According to r2SCAN meta-GGA, an In atom (bonded to 5 O at 2.05 to 2.48 Å) in amorphous indium gallium zinc oxide with an atomic ratio of In:Ga:Zn = 1:2:1 (quenched structure 1, no defects) (remark: such values missed their lab check, which had only other elements; a learned potential made the glass) has a quadrupole coupling constant C_Q of ¹¹⁵In of 207 MHz and an electric-field-gradient (EFG) asymmetry η of 0.55. According to transition-state theory on r2SCAN+rVV10, MoOF4 adsorbed on β-Si3N4(0001) surface terminated with 6.0 OH nm⁻² and 6.0 NH nm⁻² (1.50 nm² surface unit cell, gas-phase pressure of 10 Pa) (remark: not checked against measurements; includes a surface proton's move; the slab has a lower form) has a common logarithm of the fraction of sites occupied by the intact molecule at equilibrium at 250 °C, disregarding reactions of -2.6. According to r2SCAN meta-GGA, a Zn atom (bonded to 4 O at 1.95 to 2.02 Å) in amorphous InGaZnO4 (cooled at 3 K/ps) (defect-free, quenched sample 7) (remark: such values missed their lab check; a learned potential made the glass) has a QCC C_Q for Zn-67 of 9.7 MHz and an electric-field-gradient (EFG) asymmetry η of 0.78. At the r2SCAN meta-GGA level, a vacancy–F defect pair (V_O–F_O) in disilicon dinitride oxide (Si2N2O) (space group Cmc21, No. 36) (net charge -1 e) shows a Bader charge of one N atom 2.7 Å from the defect center of -2.29 e, a Bader charge of one Si atom 2.7 Å from the defect center of 2.24 e, an average Bader charge of 2 N atoms 3.0 Å from the defect center of -2.29 e, a Bader charge of one N atom 3.1 Å from the defect center of -2.30 e, a Bader charge of one Si atom 3.9 Å from the defect center of 3.12 e and a Bader charge of one N atom 4.3 Å from the defect center of -2.30 e. At the r2SCAN meta-GGA level, an O atom (bonded to 3 In and 1 Ga; 2.82 Å from the defect) at an O vacancy holding one H (charge +1; as H on metal; the missing O was bonded to 2 In and 2 Ga; nearest metals Ga at 1.8 Å, Ga at 2.0 Å, In at 2.3 Å, In at 2.4 Å and Ga at 3.4 Å) in amorphous In-Ga-Zn oxide (In:Ga:Zn = 4:1:1) (remark: such values missed their lab check; a learned potential made the glass) shows a ¹⁷O quadrupole coupling constant (C_Q) of 1.91 MHz and an electric-field-gradient (EFG) asymmetry η of 0.89. At the r2SCAN-D4//ωB97X-D3(BJ) level, the gas-phase dissociative ionization e⁻ + Mg(OH)(OtBu) → Mg(OH)⁺ + OtBu + 2 e⁻ (remark: not checked against measurements) shows a 0 K thermochemical threshold energy of 11.35 eV. According to r2SCAN + T-matrix and Boltzmann transport, H on P's site in zinc-blende InP (space group F-43m) (neutral, H relaxed off the site, like an interstitial beside a vacancy, 1e20 defects/cm³) (remark: this method missed its lab check) has an average phonon-defect scattering rate at 0.5 THz due to force-constant changes only of 0.16 ns⁻¹, an average phonon-defect scattering rate at 1 THz due to force-constant changes only of 5.2 ns⁻¹, an average phonon-defect scattering rate at 1.5 THz due to force-constant changes only of 82 ns⁻¹, an average phonon-defect scattering rate at 2 THz due to force-constant changes only of 62 ns⁻¹ and an average phonon-defect scattering rate at 3 THz due to force-constant changes only of 97 ns⁻¹. According to PBE0-D3(BJ)//ωB97X-D3(BJ), gaseous Si(CH2SiMe3)(OMe)3 (name: trimethoxy(trimethylsilylmethyl)silane) (remark: not checked against measurements) has an IP_vert of 9.30 eV and an ionization energy (adiabatic, cation in loosely held pieces) of 8.19 eV. According to ωB97M-V/SMD//B3LYP-D4, the second intermediate in the aqueous cleavage of the Si-N bond of SiH(NH2)2-NHSiH3 (a cluster model of hydrogen-rich nitride or polysilazane) by HF (3 further explicit waters, etchant at 1 mol/L, associative path; at this point: adduct) has a Si–N(leaving group) Wiberg bond index of 0.82, a partial charge on the central Si from IAO population analysis of 1.57 e, a net atomic charge of the leaving N from IAO population analysis of -1.17 e and a Wiberg bond order of the new Si–F bond of 0.48. At the ωB97X-D3(BJ) level, gaseous MgH(OiPr)⁺ (doublet, cation of: hydrido(isopropoxo)magnesium) shows a magnesium–hydrogen distance (centre to ligand) of 1.658 Å, a Mg–O separation of 1.933 Å and a H–Mg–O angle of 178 deg. At the scalar-relativistic ωB97M-V level, a neutral P atom interacting with a neutral Pb atom in vacuum (lowest electronic state found, classical scattering, repulsive part of the potential, vs. center-of-mass energy) (remark: not checked against measurements) shows a momentum transfer cross-section σmt at a collision energy of 100 eV of 4.35 Å², a momentum transfer cross-section σmt at a collision energy of 300 eV of 2.68 Å², a momentum transfer cross-section σmt at a collision energy of 1000 eV of 1.44 Å² and a momentum transfer cross-section σmt at a collision energy of 3000 eV of 0.726 Å². At the r2SCAN+rVV10//rev-vdW-DF2 level, Al(CH3)Cl2* dissociation into AlCl2* and CH3* on Ni(111) (remark: the same calculation in rev-vdW-DF2 missed its lab check; a bond is so stretched that an adsorbate may be little more than its pieces; no saddle, as the path falls straight to the products) shows an activation energy along the proposed path, from the adsorbed reactant of 0.23 eV. According to r2SCAN+rVV10, (Y, P) co-doped TiO2 in the α-PbO2 structure (1 Y and 1 P on Ti sites per 8 f.u.) (most stable configuration found, fully relaxed cell, C2 symmetry) (remark: not checked against measurements; the α-PbO2-type cell is partly reconstructed; the α-PbO2-type cell's phonons weren't tested) has an average Ti bond length of 1.924 Å, a Ti effective coordination number of 5, an average Y bond length of 2.295 Å, an Y effective coordination number of 7, an average P bond length of 1.551 Å and a P effective coordination number of 4. At the RPBE//rev-vdW-DF2 level, the elementary step CCHCHCHCCHC* + * → CCHCCHCHCC* + H* on Ru(10-11) shows an activation energy (Ea) relative to the adsorbed reactant state of 0.98 eV. According to HISS, an O vacancy near the interface of amorphous Hf0.5Zr0.5O2 on amorphous SiO2 (2.7 Å into the amorphous Hf0.5Zr0.5O2 from interface 1, at a site bonded to 2 Hf + 1 Zr, Fermi level at the VBM of amorphous Hf0.5Zr0.5O2, against O2 molecules) (remark: one site in one model; includes a wider rearrangement of the stack; not converged with the cell's size; not checked against measurements) has a formation energy, charge state +1 of 1.90 eV. According to r2SCAN + transition-state theory with a kT/h prefactor, an undercoordinated Si atom with three O neighbours near the interface in model 3 of SiO2 on Si(001) (3.6 Å into the amorphous SiO2 from interface 2, total charge 0, reaction: Si• + NH3 → Si-NH2 + H) (remark: one path at one site in one model; the bonds that change differ from those named; the products have a lower arrangement; not checked against measurements) has a zero-point-corrected log10 of the reverse reaction rate in s⁻¹ at 125 °C of 9.4 and a zero-point-corrected log10 of the reverse reaction rate in s⁻¹ at 400 °C of 11.1. At the r2SCAN-D4//ωB97X-D3(BJ) level, the gas-phase dissociation MoO(acac) → MoO + acac (acac: acetylacetonato) (remark: not checked against measurements; a ground state's spin is unsure) shows an energy required to break the bond at T = 0 K of 5.02 eV. At the DFT (PBEsol) level, V grown pseudomorphically on W(110) (remark: the same calculation in r2SCAN+rVV10 missed its lab check on wetting) shows a differential formation energy per atom of monolayer 1, unstrained bulk metal reference (wetting if negative) of -0.32 eV, a layer-resolved formation energy per atom, ML 2, relative to unstrained bulk metal of -0.09 eV, a layer-resolved formation energy per atom, ML 3, relative to unstrained bulk metal of 0.00 eV, a Δγ = (EML/sub − E_sub − N E_bulk)/A of -0.72 J/m^2 and an energy per atom to bury the first monolayer beneath the top substrate layer of 0.03 eV. At the r2SCAN+rVV10 level, Y on the Zr sublattice paired with a missing O atom at the 180° ferroelectric domain wall on (010) in polar orthorhombic (Pca2₁) ZrO2 (Pbca-like wall with tetragonal mode reversed and polar layers in registry, q = +1, defect pair at (0, 0, 0) and (0.25, -0.25, 0.25) in the nonpolar parent cell, 3-fold coordinated O site, one pair per 54 Å² of wall, wall motion with O passing through the cation plane) (remark: not checked against measurements) shows a total barrier to moving the same area of domain wall with no defect present of 0.656 eV. At the HSE06 hybrid DFT level, Cr on Si's site in 4H-SiC (space group P63mc) (4H polytype, charge +1, spin 1/2, on the hexagonal site of Si, about C1 symmetry, nucleus: Si with 4 C at 1.87 to 1.91 Å, 3.11 Å from the atom with the most spin) shows a net unpaired spin inside the atomic Voronoi polyhedron of 0.010 electrons, a site-projected net spin of s character (PAW sphere) of 0.003 electrons and a p-orbital spin population in the atom's PAW sphere of 0.006 electrons. According to B2GP-PLYP-D3(BJ)//ωB97X-D3(BJ), the gas-phase dissociative electron attachment e⁻ + P(OEt) → P + OEt⁻ (remark: not checked against measurements) has a 0 K thermochemical threshold energy of 1.67 eV. According to ωB97M-V//ωB97X-D3(BJ), the dissociation of SeBr⁻ into Se and Br⁻ in the gas phase (remark: not checked against measurements) has a 0 K dissociation energy of 1.42 eV. According to PBEsol ΔSCF on r2SCAN+rVV10 geometries, a Mo atom (in ClMoO2; bonded to 2 O and Cl, and to Ir of the surface) of the adsorbed product of the step MoO2Cl2 → MoO2Cl* + Cl* on pristine Ir(111) (0.98 nm⁻² coverage) (remark: its lab check passed, but had no case like this; its calibration, in a metal, may not carry over; the product may have lower forms; less sure for a transition metal in a compound) has a Mo 3d5/2 BE (vs. EF, one-point calibration to experiment) of 229.45 eV. According to r2SCAN meta-GGA, an N atom (bonded to 4 Ti at 1.94 to 2.32 Å and 1 La at 2.34 Å; bonded to the added La; in the electrode's outer plane) at La on Ti's site (0.5 Å outside the electrode's outer plane) in a stack of monoclinic HfO2(010) between TiN(001) electrodes with 3.7 more O per nm² (remark: one small model of the interface) has a ground-state QTAIM charge of N of -1.61 e.